Calculated properties

1. Cs3TaTe4 (Pnma), no spin: r²SCAN+rVV10 calculated density 4.92 g cm⁻³, energy of cohesion 3.61 eV per atom
2. Cr₃MnB₈ (Pm): r2SCAN meta-GGA modulus of elasticity in shear 237 GPa, elastic modulus (E) 547 GPa